Calculations on Zn₄MgSSe₄ (R3m, rhombohedral) with PET-OMat-S+D3(BJ) (machine-learned potential) yield a second-order elastic constant C44 of 19.58 GPa, a ν (Hill average) of 0.324, a vL (polycrystal) of 4.498 km s⁻¹, a transverse wave speed cT in a polycrystalline solid of 2.297 km s⁻¹ and a Debye temperature derived from elastic moduli of 271.0 K. Calculations on PdCoFe₂ (P4/mmm, tetragonal) with PET-OMat-S (machine-learned potential) yield a second-order elastic constant C44 of 90.05 GPa. Calculations on Al₂Ga₂In₃ScO₁₂ (R3, rhombohedral) with MACE-MPA-0+D3(BJ) (machine-learned potential) yield a second-order elastic constant C44 of 79.37 GPa, a highest Gamma-point phonon wavenumber of the calculated cell of 667.0 cm-1, an excess enthalpy over a mechanical mixture of R3 In₂GaAlO₆ and R3 Sc₂GaAlO₆ of 5.023 meV/atom, a ν (Hill average) of 0.287, a vL (polycrystal) of 6.876 km s⁻¹ and a transverse wave speed cT in a polycrystalline solid of 3.757 km s⁻¹. Calculations on Al₆Co (I4/mmm, tetragonal) with SevenNet-l3i5 (machine-learned potential) yield a second-order elastic constant C44 of 15.88 GPa, a ν (Hill average) of 0.380, a vL (polycrystal) of 6.427 km s⁻¹, a transverse wave speed cT in a polycrystalline solid of 2.830 km s⁻¹ and a Debye temperature derived from elastic moduli of 383.9 K. With PET-OMat-S+D3(BJ) (machine-learned potential), we obtain for CuLiCl₂ (P3m1, trigonal) a second-order elastic constant C44 of 5.91 GPa. Calculations on FeRu (P4/mmm) with MACE-MPA-0 (machine-learned potential) yield a second-order elastic constant C44 of 155.2 GPa, a ν (Hill average) of 0.303, a vL (polycrystal) of 5.411 km s⁻¹, a transverse wave speed cT in a polycrystalline solid of 2.876 km s⁻¹ and a Debye temperature derived from elastic moduli of 411.2 K. Calculations on GaBiO₃ (R32, rhombohedral) with MACE-MPA-0+D3(BJ) (machine-learned potential) yield a second-order elastic constant C44 of 31.09 GPa and a highest Gamma-point phonon wavenumber of the calculated cell of 567.6 cm-1. With PET-OMat-S+D3(BJ) (machine-learned potential), we obtain for SnMg₂SiN₄ (I4̄, tetragonal) a second-order elastic constant C44 of 120.8 GPa. Calculations on Zn₅S₄Se (R3m, rhombohedral) with SevenNet-l3i5+D3(BJ) (machine-learned potential) yield a second-order elastic constant C44 of 23.58 GPa and a ν (Hill average) of 0.335. With SevenNet-l3i5 (machine-learned potential), we obtain for InScO₃ (R3̄, rhombohedral) a second-order elastic constant C44 of 66.01 GPa, a ν (Hill average) of 0.320, a vL (polycrystal) of 6.721 km s⁻¹, a transverse wave speed cT in a polycrystalline solid of 3.457 km s⁻¹ and a Debye temperature derived from elastic moduli of 495.1 K. With PET-MAD-S 1.6 (machine-learned potential), we obtain for ZrSiC₂ (P6₃mc, hexagonal) a second-order elastic constant C44 of 38.54 GPa, a ν (Hill average) of 0.309, a vL (polycrystal) of 7.477 km s⁻¹, a transverse wave speed cT in a polycrystalline solid of 3.927 km s⁻¹ and a Debye temperature derived from elastic moduli of 550.4 K. With PET-OMat-S (machine-learned potential), we obtain for HfCaNP (R3m, rhombohedral) a second-order elastic constant C44 of 82.62 GPa, a ν (Hill average) of 0.251, a vL (polycrystal) of 5.547 km s⁻¹, a transverse wave speed cT in a polycrystalline solid of 3.200 km s⁻¹ and a Debye temperature derived from elastic moduli of 414.1 K. Calculations on AlGaAsSb (R3m, rhombohedral) with GGA-PBE (remark: doubtful) yield a second-order elastic constant C44 of 28.42 GPa, a ν (Hill average) of 0.258, an empirical Vickers hardness estimate of 4.565 GPa, a vL (polycrystal) of 4.533 km s⁻¹, a transverse wave speed cT in a polycrystalline solid of 2.590 km s⁻¹ and a Debye temperature derived from elastic moduli of 285.5 K. With PET-OMat-S (machine-learned potential), we obtain for Ni₆Ca₂P₅ (I4/mmm, tetragonal) a second-order elastic constant C44 of 79.14 GPa and a ν (Hill average) of 0.269. Calculations on Ni₅Cu₃ (I4/mmm, tetragonal) with SevenNet-l3i5 (machine-learned potential) yield a second-order elastic constant C44 of 92.97 GPa and a ν (Hill average) of 0.333. With CHGNet 0.3.0 (machine-learned potential), we obtain for TiHfNiFeO₆ (R3, rhombohedral) a second-order elastic constant C44 of 35.76 GPa, a highest Gamma-point phonon wavenumber of the calculated cell of 590.4 cm-1, an excess enthalpy over a mechanical mixture of R3 FeNiTi₂O₆ and R3 FeNiHf₂O₆ of 0.683 meV/atom, a ν (Hill average) of 0.357, a vL (polycrystal) of 5.342 km s⁻¹ and a transverse wave speed cT in a polycrystalline solid of 2.520 km s⁻¹. Calculations on Fe2CoNi (P4/mmm) with MEAM (force field) (remark: doubtful: the cell is unstable against strain in DFT) yield a second-order elastic constant C44 of 127.7 GPa. Calculations on FePd (R-3m) with MACE-MPA-0 (machine-learned potential) yield a second-order elastic constant C44 of 54.04 GPa, a ν (Hill average) of 0.327, a vL (polycrystal) of 5.103 km s⁻¹, a transverse wave speed cT in a polycrystalline solid of 2.589 km s⁻¹ and a Debye temperature derived from elastic moduli of 357.7 K. Calculations on Hf2WTi2C5 (R3m) with PET-OMAD-S (machine-learned potential) yield a second-order elastic constant C44 of 194.5 GPa and a ν (Hill average) of 0.230. With PET-MAD-S 1.6+D3(BJ) (machine-learned potential), we obtain for Sc3In2N5 (R-3m) a second-order elastic constant C44 of 121.2 GPa. With MACE-MPA-0 (machine-learned potential), we obtain for NiLaBP (P4/nmm, tetragonal) a second-order elastic constant C44 of 19.72 GPa. Calculations on Zn₂CdMgO₄ (P3m1, trigonal) with MACE-MPA-0 (machine-learned potential) yield a second-order elastic constant C44 of 26.90 GPa, a ν (Hill average) of 0.359, a vL (polycrystal) of 5.399 km s⁻¹, a transverse wave speed cT in a polycrystalline solid of 2.532 km s⁻¹ and a Debye temperature derived from elastic moduli of 357.3 K. With SevenNet-0 (machine-learned potential), we obtain for NbTaNa₂O₆ (R3, rhombohedral) a second-order elastic constant C44 of 40.45 GPa, a highest Gamma-point phonon wavenumber of the calculated cell of 899.3 cm-1, a ν (Hill average) of 0.299, a vL (polycrystal) of 5.677 km s⁻¹, a transverse wave speed cT in a polycrystalline solid of 3.037 km s⁻¹ and a Debye temperature derived from elastic moduli of 436.5 K. With GGA-PBE, we obtain for YScN2 (P4/nmm) a second-order elastic constant C44 of 134.6 GPa, a ν (Hill average) of 0.196, a vL (polycrystal) of 8.219 km s⁻¹, a transverse wave speed cT in a polycrystalline solid of 5.057 km s⁻¹ and a Debye temperature derived from elastic moduli of 702.1 K.